Simulation summary

Within rev-vdW-DF2, NH2 adsorbed on a (110) molybdenum surface already carrying 1.7 acetylacetonate groups per square nanometer (1.75 nm² cell, acac: acetylacetonate) (remark: the search may have missed a lower arrangement of the layer) is found to have a closest N(ads)–Mo(surf) contact of 2.17 Å and a longest N-H bond length in the adsorbate of 1.03 Å.